Calculated properties

We ran PBE0-D3(BJ) on gaseous [TaEt5]2 and found that its shortest Ta-C distance (centre to ligand) is 2.159 Å, its longest Ta-C distance (centre to ligand) is 2.187 Å, its intrinsic atomic orbital charge on the central Ta is 1.48 e, its Bader charge on the central Ta is 2.30 e and its distance between the two central atoms is 5.607 Å.
We ran r2SCAN on a Ga atom (neighbours O at 1.82, 1.84 and 1.89 Å; nearest metal Ga at 2.88 Å; 1.65 Å from the defect) with the most spin in its sphere at an O vacancy (charge +1; the missing O was bonded to 1 In and 3 Ga; nearest metals Ga at 1.6 Å, Ga at 1.8 Å, Ga at 2.3 Å, In at 2.4 Å and Ga at 3.2 Å) in amorphous multicomponent oxide with In, Ga and Zn cations in a mole ratio of 1:3:2 (remark: not checked against measurements; a learned potential made the glass; this method's Ga and In couplings were 30 to 70% too small in two measured radicals; the isotropic part lacks core polarization; this form is never the stable one in HSE06) and found that its isotropic ⁶⁹Ga hyperfine coupling is 677 MHz, its principal ⁶⁹Ga hyperfine value (smallest in size) is 625 MHz, its principal ⁶⁹Ga hyperfine value (middle in size) is 634 MHz and its principal ⁶⁹Ga hyperfine value (largest in size) is 774 MHz.
We ran r2SCAN on As(Si)-C(Si) in c-Si (charge -1, C3v symmetry, atom: the defect's C, with 3 Si as neighbours) and found that its single-atom (Einstein) wavenumber (stiffest axis, with all other atoms held) is 721 cm-1, its single-atom (Einstein) wavenumber (middle axis, with all other atoms held) is 704 cm-1 and its single-atom (Einstein) wavenumber (softest axis, with all other atoms held) is 305 cm-1.
When L21 Cu2ZrAl is calculated with LAK (remark: not checked against measurements), the ballistic conductance per area (across the (001) plane) is 0.558 ×10¹⁵ S/m², the ballistic conductance per area (across the (110) plane) is 0.598 ×10¹⁵ S/m², the ballistic conductance per area (across the (111) plane) is 0.636 ×10¹⁵ S/m² and the ballistic conductance per area (mean over all planes) is 0.603 ×10¹⁵ S/m².
When SiF* dissociation to F* and Si* on δ-Ni2Si(100) with Ni termination (indexed with b < a < c) is calculated with rev-vdW-DF2 (remark: not checked against measurements; the surface itself rearranges), the reaction energy (each species adsorbed separately) is 0.49 eV.
When the reaction Mg* + WCl6(g) → [1 W in Mg's place, with 4 Cl adsorbed]* + MgCl2(g) at a top Mg atom (originally bonded to 5 O) on clean MgO(100) (surface area of 1.41 nm² per cell) is calculated with RPBE//r²SCAN+rVV10 (remark: not checked against measurements), the reaction energy of the conversion is -1.19 eV.
When the reaction Ru(tmm)(CO)3 → Ru(tmm)(CO)2* + CO (Ru(tmm)(CO)3 = tricarbonyl(trimethylenemethane)ruthenium) at a full inhibitor layer of acetic acid (bound by AcOH + OH* → C2H3O2* + H2O; 4.5 per nm²) on hydroxylated monoclinic ZrO2 (-111) surface with a bridging OH density of 4.5 nm⁻² (1.33 nm² slab cell, gas phase at 10 Pa) is calculated with transition-state theory on HSE06-D3(BJ)//r²SCAN+rVV10 (remark: not checked against measurements; from a constrained structure, not a true saddle; with estimated vibrations), the log10 of the rate constant of the reaction from the adsorbed state in s⁻¹ (250 °C) is -22.4.
We ran rev-vdW-DF2//r²SCAN+rVV10 on tetrakis(tert-butoxo)hafnium adsorbed on a full inhibitor layer of aniline (bound by aniline → C6H6N* + ½ H2; 5.4 per nm²) on bare Cu(111) surface (A = 1.48 nm² per cell) (remark: not checked against measurements) and found that its molecular adsorption energy (negative if bound) is -0.64 eV.
We ran r2SCAN on an O atom (neighbours Zn at 2.06 Å (which has 5 O), In at 2.11 Å (4 O), In at 2.14 Å (5 O), Ga at 2.20 Å (5 O); 2.65 Å from the defect) at an O vacancy (charge +1; the missing O was bonded to 1 In, 1 Ga and 2 Zn; nearest metals Zn at 1.8 Å, In at 2.0 Å, Zn at 2.3 Å, Ga at 2.5 Å and Zn at 3.2 Å) in amorphous multicomponent oxide with In, Ga and Zn cations in a mole ratio of 1:1:2 (remark: not checked against measurements; a learned potential made the glass; it may ionize in a larger cell; this form is never the stable one in HSE06) and found that its isotropic ¹⁷O hyperfine coupling is -78.0 MHz, its principal ¹⁷O hyperfine value (smallest in size) is -65.0 MHz, its principal ¹⁷O hyperfine value (middle in size) is -65.0 MHz and its principal ¹⁷O hyperfine value (largest in size) is -104 MHz.
We ran r2SCAN on V(O) in quartz (SiO2) (P3221) (spin state with total moment 1 μB for defect charge +1 and 0 μB for defect charge 0, metastable form of the defect at charge 0) (remark: one charge is never the lowest (negative U)) and found that its mass-weighted displacement ΔQ between the charge states (+1/0) is 2.36 amu^½ Å and its largest displacement of an atom between the charge states (+1/0) is 0.34 Å.
When the reaction of Si(CH3)2(NH2)–NHSiH3 (model compound for SiCN) with HF and the H3O⁺ ion that cleaves the Si–N linkage in water (1 M pre-complexed etchant, +3 explicit H2O, associative route) is calculated with r²SCAN-D4/SMD//B3LYP-D4 (remark: this method missed its lab check), the Gibbs energy of the reactant complex relative to the separated reactants (25 °C) is -38.8 kJ/mol, the Gibbs energy of the first transition state relative to the separated reactants (Si-F forms and H transfer, 25 °C) is -14.9 kJ/mol, the Gibbs energy of the first intermediate relative to the separated reactants (adduct, 25 °C) is -42.8 kJ/mol, the Gibbs energy of the second intermediate relative to the separated reactants (adduct, 25 °C) is -69.2 kJ/mol, the Gibbs energy of the third transition state relative to the separated reactants (Si-N breaks, 25 °C) is -47.7 kJ/mol and the Gibbs energy of the product complex relative to the separated reactants (25 °C) is -95.2 kJ/mol.
We ran LAK on r²SCAN geometries on an O atom (bonded to 2 Ga and 1 Zn; 3.16 Å from the defect) at an O vacancy (charge +2; the missing O was bonded to 1 In, 1 Ga and 2 Zn; nearest metals Ga at 2.4 Å, In at 2.5 Å, Zn at 2.5 Å, Zn at 2.8 Å and Ga at 3.2 Å) in reduced-density amorphous InGaZnO4 (ρ = 5.53 g cm⁻³) (remark: such values missed their lab check; a learned potential made the glass) and found that its quadrupole coupling C_Q of ¹⁷O is 5.08 MHz.
We ran r²SCAN+rVV10 on the P21/c monoclinic phase of HfO2 with Al dopants on 6.25% of cation sites and Nb co-dopants on 6.25% (stress-free, Hf28Al2Nb2O64 SQS supercell, one configuration) (remark: not checked against measurements) and found that its mean optical permittivity is 4.63.
We ran PW6B95-D3(BJ)//ωB97X-D3(BJ) on an intermediate of the gas-phase ligand exchange Rh(CH2CHCH2)(CO)2 + AlH3 → RhH(CO)2 + AlH2(CH2CHCH2) (singlet, with both the old and the new bonds) (remark: not checked against measurements) and found that its enthalpy at 298 K relative to the separated reactants is -74.5 kJ/mol.
We ran scalar-relativistic LDA on an isolated neutral Ge–Cs atom pair (lowest state found, referenced to the free atoms) (remark: not checked against measurements) and found that its interaction energy (1.3 Å apart) is 61.89 eV, its interaction energy (1.4 Å apart) is 42.45 eV, its interaction energy (1.5 Å apart) is 29.00 eV, its interaction energy (1.6 Å apart) is 19.68 eV, its interaction energy (1.8 Å apart) is 8.748 eV and its interaction energy (2 Å apart) is 3.482 eV.
When the reaction O-H* + HfCp2Me2 → O-Hf(C5H5)2Me* + CH4 (HfCp2Me2 = bis(cyclopentadienyl)dimethylhafnium) on amorphous Al2O3 with 7.2 OH per nm² (1.11 nm² cell) is calculated with optB88-vdW//r²SCAN+rVV10 (remark: r2SCAN+rVV10 missed its lab check on barriers; includes a surface proton's move; one patch of a glass that a learned potential made; the slab has a lower form), the activation barrier (from the adsorbed state) is 0.24 eV.